Compound; Case; Functional; Remark; Result
SiO₂(101) (α-cristobalite, single SiOH: 4.9 nm⁻²); "Si atom (in C3H10NOSi; bonded to O, N and C, and to O of the surface) of the adsorbed product of the step O-SiMe2(NMe2)* + H2O → O-SiMe(NMe2)(OH)* + CH4 (earlier: SiMe2(NMe2)2 binds at O-H and loses NMe2 as HNMe2), coverage = 0.61/nm2"; r²SCAN ΔSCF on r²SCAN+rVV10 geometries; "its lab check passed, but had no case like this; the product may have lower forms"; "Si 2p3/2 XPS peak position on a binding-energy scale zeroed at the adsorbate-free surface's vacuum level and calibrated with one measured line 107.48 eV; Si 2p3/2 relative binding energy (substrate line set to zero) -1.17 eV; Si 2p3/2 BE shift from the substrate line (initial-state part only) -1.05 eV; Si 2p3/2 final-state shift vs. the substrate line -0.12 eV"
wurtzite AlN with Gd on 8.33% of the cation sites; (0001) film at -2% biaxial strain, one quasi-random Al44Gd4N48 cell, uniform polarization reversal through the layered hexagonal structure; LDA; -; spontaneous polarization P_s (half the switched charge along c) 138.8 μC/cm²
gas-phase dissociation GaCl3(OMe2) → GaCl2(OMe2) + Cl; -; B2GP-PLYP-D3(BJ)//ωB97X-D3(BJ); not checked against measurements; BDE at 0 K 4.44 eV
Si(100)-(2×1) with two H per dimer, one on each dimer atom; reaction Si-H* + EtOH → Si-OEt* + H2 (EtOH = ethanol), 1.18 nm² supercell; ωB97M-V//r²SCAN+rVV10; r2SCAN+rVV10 missed its lab check on barriers; "activation barrier relative to the adsorbed state 1.62 eV; E_TS relative to the separated reactants 1.23 eV"
indium(III) phosphide; O substituting for P, charge +1, atom: P with 4 In at 2.56 to 2.59 Å, 4.1 Å from the defect; r²SCAN ΔSCF; "such values missed their lab check, which had only other elements; one k-point can split like atoms by about 0.3 eV"; "E_B(P 2p) − E_B(P 2p, perfect crystal) 0.26 eV; initial-state term of ΔE_B(P 2p) (defective minus perfect crystal) 0.28 eV; core-hole screening component of the phosphorus 2p XPS chemical shift vs. the defect-free crystal -0.02 eV"
Hf(OMe)4 adsorbed on bare θ-TaN(0001), ending in Ta; adsorbed as the whole molecule, 1.12 per square nanometre; r²SCAN+rVV10; "partly dissociated, with a bond stretched by over 18%; the surface is metastable, as it has a lower form"; "shortest bond from adsorbate Hf to surface Ta 2.85 Å; shortest bond from adsorbate C to surface Ta 2.78 Å; shortest bond from adsorbate O to surface Ta 2.14 Å; shortest bond from adsorbate H to surface Ta 2.15 Å; maximum change in Hf–O bond length upon adsorption 0.383 Å; maximum change in C–O bond length upon adsorption 0.053 Å"
amorphous In-Ga oxide (In:Ga = 3:1); "O atom (neighbours Ga at 1.89 Å (which has 3 O), In at 2.21 Å (5 O), In at 2.29 Å (6 O), In at 2.37 Å (6 O); 2.66 Å from the defect) at an O vacancy (charge +1; the missing O was bonded to 3 In and 1 Ga; nearest metals Ga at 1.9 Å, In at 2.1 Å, In at 2.4 Å, In at 2.5 Å and In at 3.7 Å)"; LAK on r²SCAN geometries; "not checked against measurements; a learned potential made the glass; this form is never the stable one in HSE06"; "Fermi contact coupling A_iso of ¹⁷O -57.0 MHz; principal value of A(¹⁷O) with the smallest magnitude -45.7 MHz; ¹⁷O hyperfine principal value (intermediate in magnitude) -46.0 MHz; principal value of A(¹⁷O) with the largest magnitude -79.2 MHz"
vapor-phase elimination of atomic F from HfH₂F₂ to give HfH₂F; -; PBE0-D3(BJ)//ωB97X-D3(BJ); "not checked against measurements; a structure keeps a stray imaginary mode"; BDE at 0 K 7.10 eV
the reaction MoF2* → MoF* + F* on Mo(110) precovered with 3.6 F per nm²; 1.12 nm² cell; RPBE//rev-vdW-DF2; -; "E_TS − E_IS, with the adsorbed reactant as initial state 1.00 eV; E_a,rev (from separately adsorbed products) 0.96 eV; coverage-induced shift of the transition-state energy from its clean-surface value, both relative to the gas phase 0.17 eV"
gas-phase dissociative ionization e⁻ + BMe2(iPr) → BMe(iPr) + CH3⁺ + 2 e⁻; -; PBE0-D3(BJ)//ωB97X-D3(BJ); not checked against measurements; thermochemical onset at 0 K 14.27 eV
elementary step hfac* + NH₃* → H(hfac)* + NH₂* over Rh(111); Hhfac: hexafluoroacetylacetone (enol), hfac: hexafluoroacetylacetonate; rev-vdW-DF2; -; "N-H separation at the saddle point for the dissociating bond 2.20 Å; O-H separation at the saddle point for the nascent bond 1.00 Å; magnitude of the imaginary frequency at the transition state in the rigid-slab approximation 121 cm⁻¹; Bader charge on the adsorbate in the transition state (net) -0.96 e; ΔE_ZPE‡ for the forward reaction -0.07 eV"
wurtzite-structure AlN with 8.33% of its cation sites occupied by Sc; (0001) film, 0% biaxial strain, Al₄₄Sc₄N₄₈ SQS cell, homogeneous polarization switching via the h-BN-like structure; HSE06 on r²SCAN+rVV10 geometries; not checked against measurements; ferroelectric switching barrier 375.9 meV per formula unit